First-principles data

Cd3SeS2 (space group Fdd2)
functional: r²SCAN+rVV10
calculated direct gap Eg^dir: 1.32 eV

MoO2F2 (space group R3c)
functional: r2SCAN
V/N: 15 Å³/atom

Zn2SnON2 (space group I-4m2)
functional: r2SCAN
bulk modulus B0: 151 GPa

Li4In11Sb (space group I4/mmm)
functional: r²SCAN+rVV10
principal plasma energy ratio ħω_p,mid/ħω_p,max: 1
α_sol (flat surface): 15 %
light transmittance τv of a layer of thickness 10 nm under daylight illumination: 17 %
plasmonic figure of merit −ε′/ε″ at 532 nm: 2.18
reflectivity R(λ = 532 nm): 85 %
polarization contrast in reflectance at 532 nm: 3 points

SnSb2Te4 (space group R3m)
functional: r²SCAN+rVV10
shear modulus: 20 GPa
Young's modulus: 50 GPa

CsB6As5 (space group C2/m)
functional: HSE06
net magnetic moment μ: 0.0 Bohr magnetons per atom

rhombohedral P
functional: r2SCAN
ρ(300 K) for 8 nm × 8 nm wire (r2SCAN, SOC-corrected where applicable): 84.5 μΩ-cm
Drude relaxation time at 300 K (r2SCAN, with any spin-orbit correction): 12.5 fs
Ziman resistivity ρe-ph at T = 77 K (r²SCAN plus SOC correction, if any): 4.74 μΩ-cm
ħω_p (r2SCAN, incl. any SOC correction): 3.16 eV
phonon-limited TCR at 300 K (r2SCAN, including any SOC correction): 0.392 % per K
ratio of the largest to the smallest principal resistivity: 1.13

Zr4VSi3 (space group I4/mcm)
functional: r2SCAN
formation energy from the elements: -0.8 eV/atom

(121) Ag2BeGeS4 surface (space group I-4)
functional: r2SCAN
γ_surf: 0.5 J m⁻²

Ca3PrGe4 (space group Pmm2)
functional: MS2
V/N: 25 Å³/atom

dolomite-type MgSn(BO3)2, temperature: 300, grain: 20, mass of: Mg, mass: 118.7
functional: Boltzmann equation in the hybrid HSE06, with Mg's mass set to 118.7
mean LTC at 300 K and 20 nm grain size from BTE calculations with the HSE06 hybrid functional after changing one element's atomic mass: 4.11 W/m·K

YO (space group R-3m)
functional: r2SCAN
electron–phonon coupling constant times mean square phonon energy (r2SCAN, including any spin–orbit correction): 92 meV²
ω_log (r2SCAN, with any SOC correction): 16.2 meV